{"compound": "orthorhombic KGeTe", "space_group": "#63", "method": "r2SCAN", "least plasma energy over polarisations [eV]": 0.90, "share of sunlight that a flat surface absorbs [%]": 68, "plasmonic quality −ε1/ε2 at 555 nm": 0.00, "reflectance at 555 nm [%]": 22, "transmittance of daylight through a film 10 nm thick [%]": 73, "contrast of the reflectance between polarisations at 555 nm [points]": 23}
{"compound": "tetragonal BaGeSiH", "space_group": "#129", "system": "wavelength: 633, thickness: 10", "method": "r2SCAN", "least plasma energy over polarisations [eV]": 1.69, "reflectance at 633 nm [%]": 38, "plasmonic quality −ε1/ε2 at 633 nm": 0.00, "lightness L*": 66, "redness a*": 4, "yellowness b*": -5}